Calculated properties

YCoAl$_2$ (Cmcm) by WC → density of states within about 0.2 eV of the Fermi energy 0.786 states/eV per atom
CdHgZn$_2$Se$_4$ (P3m1), at 2 GPa by HSE06 hybrid DFT → volume 25.3 A^3/atom
CuBiZrS4 (Imma) by r2SCAN meta-GGA → volume 22.3 A^3/atom
Ag$_2$CuPSe$_4$ (I$\bar{4}$) by DFT-LDA (remark: doubtful: the gap is so narrow that the bands may be crossed or inverted) → theoretical band gap 0.13 eV